Holes in La2ZnTi2O8 (P-4m2) was studied in r2SCAN + spin-orbit coupling, where its Seebeck coefficient at 300 K (doping 1e+18 per cm³) equals 663 μV/K, its Seebeck coefficient at 300 K (doping 1e+19 per cm³) equals 464 μV/K, its Seebeck coefficient at 300 K (doping 1e+20 per cm³) equals 268 μV/K and its Seebeck coefficient at 300 K (doping 1e+21 per cm³) equals 104 μV/K.
Hole transport in PbFCl-type calcium hydride bromide was studied in r2SCAN + spin-orbit coupling, where its Seebeck coefficient at 300 K (doping 1e+18 per cm³) equals 533 μV/K, its Seebeck coefficient at 300 K (doping 1e+19 per cm³) equals 337 μV/K, its Seebeck coefficient at 300 K (doping 1e+20 per cm³) equals 158 μV/K and its Seebeck coefficient at 300 K (doping 1e+21 per cm³) equals 75 μV/K.
Holes in La2O2(CO3) (Ama2) was studied in HSE06 + spin-orbit coupling, where its Seebeck coefficient at 300 K (doping 1e+18 per cm³) equals 670 μV/K, its Seebeck coefficient at 300 K (doping 1e+19 per cm³) equals 472 μV/K, its Seebeck coefficient at 300 K (doping 1e+20 per cm³) equals 275 μV/K and its Seebeck coefficient at 300 K (doping 1e+21 per cm³) equals 94 μV/K.
Electron carriers in tin monoxide (Pca2_1) was studied in HSE06 + spin-orbit coupling, where its Seebeck coefficient at 300 K (doping 1e+18 per cm³) equals -488 μV/K, its Seebeck coefficient at 300 K (doping 1e+19 per cm³) equals -295 μV/K, its Seebeck coefficient at 300 K (doping 1e+20 per cm³) equals -138 μV/K and its Seebeck coefficient at 300 K (doping 1e+21 per cm³) equals -51 μV/K.